With r2SCAN, we obtain for Cu2CdHfS2Se2 (space group Fmm2) a volume of 23 Å³/atom.
With PBE0, we obtain for Ba4Se3Te (space group I4/mmm) (-0.5% uniaxial strain along [110]) a calculated smallest direct gap of 3.299 eV.
With vdW-DF3-opt1, we obtain for SnPt5P (space group P4/mmm, #123) an energy of formation of -0.4 eV/atom.
With HSE06, we obtain for GaAlN2 (space group P4/nmm, #129) (m/n superlattice, m = 2, n = 2) a calculated band gap of 3.4 eV.
With r2SCAN, we obtain for Pt2Ti2GeSi (space group P-4m2, #115) (-2.4% isotropic strain within the (001) plane) a volume of 17 Å³/atom.
With LDA, we obtain for NaLi3Sr2Te4 (space group Cm) (remark: doubtful) a mean electron mass of 0.65 m_e.
Calculations on AlInScN3 (space group P3m1, #156) (-1% isotropic strain within the (0001) plane) with RS-DDH yield a calculated smallest direct gap of 3.223 eV.
Calculations on VScB4 (space group Immm, #71) (cell parameters taken from ScTaB4) with MS0 yield a density of states within about 0.2 eV of the Fermi level of 0.229 states/eV per atom.
Calculations on Be2Pb2SSe3 (space group P3m1, #156) with PBEsol yield a volume of 24 Å³/atom.
Calculations on Sn4ZnMg7 (space group P-43m, #215) with HSE06 yield a volume of 25 Å³/atom.
Calculations on Ge5SSe2Te2 (space group R3m, #160) (+1% isotropic strain within the (0001) plane) with PET-OMat-S (machine-learned potential) (remark: without LO-TO splitting) yield a top optical phonon of 230 cm-1.
Calculations on Mg2CaS3 (space group P-3m1, #164) with MACE-MPA-0+D3(BJ) (machine-learned potential) (remark: without LO-TO splitting) yield a top optical phonon of 372 cm-1.
Calculations on Cu2ScAlS3Se (space group P1) with PBEsol0+SOC yield a calculated band gap of 3.3 eV.
With HSE06, we obtain for ZnSr2O3 (space group Immm, #71) a calculated smallest direct gap of 3.937 eV.
With rVV10, we obtain for GaInTe3 (space group Cmc21, #36) (+4.5% [100] uniaxial strain) a volume of 34 Å³/atom.
With HSE06, we obtain for CuRu2NbMo2 (space group P4mm, #99) an energy of formation of 0.1 eV/atom.
With PBEsol, we obtain for TaNiCo4 (space group F-43m) a density of states within about 0.2 eV of the Fermi level of 1.720 states/eV per atom, a spin polarisation near the Fermi level of -66.03 % and a largest spin moment on one atom of 0.966 μB.
With EAM (force field), we obtain for AuNiPt8 (space group P4/m, #83) a bulk modulus of 271 GPa.
With r2SCAN, we obtain for Li3H3I2ClBr3 (space group Cm, #8) (+1% isotropic strain within the (001) plane) a volume of 26 Å³/atom.
With AM05, we obtain for Sn4CuNi (space group P4/mmm, #123) ([110]–[001] shear strain: +3.6%) a calculated band gap of 0.0 eV.
Calculations on GaPd2LaMg (space group I-4m2, #119) with MACE-MPA-0 (machine-learned potential) yield an energy of formation of -0.7 eV/atom.
Calculations on ZnMoNb2 (space group P4/mmm, #123) (-0.75% [110] uniaxial strain) with r2SCAN (remark: doubtful) yield a mean Fermi velocity of 4.174 10⁵ m/s.
Calculations on beta-gallium(III) selenide (-0.8% isotropic strain within the (001) plane) with PBEsol yield a calculated band gap of 1.1 eV. Experimentally, unstrained Ga2Se3 (β, Cc) has a band gap of 2.04 eV (77 K, indirect, electroabsorption).
Calculations on InRu3Si2 (space group P4/mmm, #123) with PBEsol yield a density of states within about 0.2 eV of the Fermi level of 0.523 states/eV per atom, a shear modulus (Hill average) of 92.99 GPa, a Young's modulus (Hill average) of 245.3 GPa, an elastic constant C11 of 427.6 GPa, an elastic constant C12 of 134.8 GPa and an elastic constant C13 of 152.2 GPa.
Calculations on KNa2VO4 (space group I-42m) (at 5 GPa) with LDA+U yield a lowest optical phonon at the zone centre (negative if imaginary) of 149.6 cm⁻¹.
With DD-RSH-CAM, we obtain for lithium bifluoride (space group R-3m, #166) a calculated smallest direct gap of 15.49 eV.
With SevenNet-l3i5 (machine-learned potential), we obtain for FeNb5 (space group P4/mmm, #123) a lowest optical phonon at the zone centre (negative if imaginary) of 53.99 cm⁻¹.
Calculations on NaCsAsH (space group P3m1, #156) with r2SCAN yield a lattice constant a of 5.225 Å, a lattice constant c of 4.944 Å, a density of 3.294 g/cm³ and a mean distance to the nearest neighbour of 2.316 Å.
With SCAN+rVV10, we obtain for Ga2Cu2SrBa (space group P-3m1, #164) a volume of 25 Å³/atom.
With r2SCAN, we obtain for VCa3O4 (space group Cmmm, #65) (remark: not the ground state) a volume of 13 Å³/atom.
Calculations on CsNaPH (space group P3m1) (at 1 GPa) with PBEsol+D4 yield a volume of 24 Å³/atom.
With r2SCAN, we obtain for AuY2Ge (space group Amm2, #38) a lowest optical phonon at the zone centre (negative if imaginary) of 85.02 cm⁻¹.